{"formula": "MgCd4S2Se3", "sg": "Imm2", "xc": "HSE06 hybrid DFT", "theoretical minimum vertical band gap [eV]": 1.970}